| Formula | Space group | System | Functional | Result |
|---|---|---|---|---|
| Mg₃ZnO₄ | #123 | (110)-oriented surface, 4.2 Å thick film | r2SCAN meta-GGA | ionization energy 5.0 eV |
| HfZr₃O₈ | #71 | - | GGA-PBE | volume 13 Å³/atom |
| LaCI | - | sheet | GGA-PBEsol | work function 4.7 eV |
| Y₂TaSbO₈ | #3 | - | PW91 | energy of mixing from YTaO4 and YSbO4 in the P2/c structure -1.542 meV/atom |
| WMoSe₄ | #59 | two-dimensional structure, number of layers: 4 | BLYP | ionization energy 4.7 eV |
| Mg3SSeTe | P3m1 | (11-20) surface, 6.4 Å film | PET-OMAD-S+D3(BJ) (machine-learned potential) | surface energy 0.6 J/m2 |
| In2Ga3AlN6 | P3m1 | - | HSEsol | theoretical widest gap near the Fermi level 1.546 eV; theoretical gap between filled and empty levels 1.546 eV |
| HfTiO₄ | #109 | (110)-oriented surface, 9.4 Å thick film | HSE06 hybrid DFT | electron affinity 4.0 eV |
| In2SbBi | P21/m | (010) surface, 9.7 Å film | GGA-PBEsol | work function 4.1 eV |
| Sc3In2GaN6 | C2/m | (010) surface, 14.4 Å film | HSE06 hybrid DFT | theoretical band gap 1.7 eV |
| Al₄PAs₂Sb | #111 | neutral arsenic vacancy (V_As), periodic cell with 64 atoms | r2SCAN meta-GGA | mean outward shift of the defect site's first shell of neighbours -0.248 Å; largest shift of a host atom 0.424 Å |
| Pb₃GeSe₄ | #139 | - | DFT-LDA | shear modulus (Hill average) 36.56 GPa; Young's modulus (Hill average) 91.58 GPa; elastic constant C11 157.8 GPa; elastic constant C12 13.04 GPa; elastic constant C13 12.25 GPa; elastic constant C33 164.0 GPa |